| compound | symmetry | system | theory | remark | result |
|---|---|---|---|---|---|
| barium indium tin oxide BaIn2SnO6 | R3 | - | r2SCAN | without LO-TO splitting | highest zone-center phonon 658 cm-1 |
| CoRuAu2 intermetallic | I-4m2 | - | HSE12s | - | density of states within about 0.2 eV of the Fermi level 0.320 states/eV per atom; spin polarisation near the Fermi level -40.19 %; largest spin moment on one atom 2.498 μB |
| strontium thorium fluoride SrThF6 | Fm-3m | - | HISS | doubtful | hole mass (harmonic mean over directions) 1.665 m_e |
| Ti3In5 | Pmmm | - | r2SCAN | - | lattice constant a 4.218 Å; lattice constant b 4.352 Å; lattice constant c 8.681 Å; density 7.479 g/cm³; mean distance to the nearest neighbour 2.963 Å |
| scandium sesquitelluride (Sc2Te3) | R-3c | - | MVS | doubtful | electron effective mass 0.79 m_e |
| Mg6TeS4Se | Cm | - | r2SCAN | - | lowest optical phonon at the zone centre (negative if imaginary) 68.70 cm⁻¹; mean electronic relative permittivity 4.123; long-wavelength refractive index (mean over directions) 2.030 |
| LiCuSc2Te4 | I-42m | - | HSE06 | - | formation energy -1.01 eV/atom |
| InGa5N3As3 | P3m1 | - | PET-MAD-S 1.6 (machine-learned potential) | - | elastic constant C44 39.25 GPa; Poisson's ratio (Hill average) 0.309; Vickers hardness (empirical estimate) 6.219 GPa; longitudinal speed of sound in a polycrystal 5.061 km/s; transverse speed of sound in a polycrystal 2.658 km/s; elastic Debye temperature 342.0 K |
| La2CoNi5Cu4 | Cmmm | - | r2SCAN | - | volume 14.6 Å³/atom |
| LuY2Cu intermetallic | P4/mmm | - | SCAN | - | density of states within about 0.2 eV of the Fermi level 1.476 states/eV per atom; mean Fermi velocity 2.496 10⁵ m/s |
| Ca2Pt5AuAl4 intermetallic | Cmmm | - | HSE06 | doubtful | density of states within about 0.4 eV of the Fermi level 0.243 states/eV per atom; energy of mixing from CaPt3Al2 and CaAu3Al2 in the P6/mmm structure 4.491 meV/atom |
| CaY3Pt4Mg2 intermetallic | C2 | - | r2SCAN | - | mean distance from the Mg site to its 4 nearest neighbours 2.688 Å |
| InGa2AlSb2As2 | Cm | - | HSE06 | - | electron effective mass 0.06 m_e |
| magnesium aluminum gallium oxide MgAlGaO4 | Imma | - | HISS | - | computed band gap 6.43 eV |
| I8BrCl3 | P1 | biaxial ε∥ = -2.25%, (100) plane | mTASK | - | computed band gap 2.14 eV |
| WPd2Ag | P4/mmm | - | r2SCAN | - | density of states within about 0.2 eV of the Fermi level 0.473 states/eV per atom; mean Fermi velocity 6.156 10⁵ m/s; Drude plasma energy (mean over directions) 6.156 eV; Drude plasma energy (in the basal plane) 6.514 eV; Drude plasma energy (along c) 5.370 eV; resistivity times mean free path, ρλ (mean over directions) 9.699 10⁻¹⁶ Ω m² |
| PtCu5 intermetallic | P2/m | - | HSE06 | - | volume 12.5 Å³/atom |
| platinum cobalt silicide PtCoSi | F-43m | - | MACE-MPA-0 (machine-learned potential) | - | shear modulus (Hill average) 64.76 GPa; Young's modulus (Hill average) 173.6 GPa; elastic constant C11 289.6 GPa; elastic constant C12 127.5 GPa; elastic constant C44 55.69 GPa; Poisson's ratio (Hill average) 0.341 |
| ZnWO4 | P2/c | - | DD-r2SCANH | - | computed band gap 5.03 eV |
| LiZrIrPb intermetallic | F-43m | - | PBEsol | - | hole mass (harmonic mean over directions) 0.629 m_e; shear modulus (Hill average) 63.24 GPa; Young's modulus (Hill average) 165.0 GPa; elastic constant C11 193.8 GPa; elastic constant C12 113.9 GPa |
| strontium carbonate (SrCO3) | R3m | biaxial ε∥ = -2.25%, (11-20) plane | r2SCAN | - | energy relative to the unstrained cell 5.697 meV/atom; mean in-plane stress, positive in tension -2.909 GPa |
| Mg3ZnGe2O8 | R-3m | - | r2SCAN+D3(BJ) | doubtful: it includes the strain energy of another functional's geometry | formation energy -2.40 eV/atom |
| Mg2NiAu intermetallic | Fm-3m | - | PET-OMat-S (machine-learned potential) | - | formation energy -0.37 eV/atom |
| strontium palladium antimonide SrPdSb | P-6m2 | uniaxial strain ∥ [1-100]: +2% | HSE06 | - | computed band gap 0.00 eV |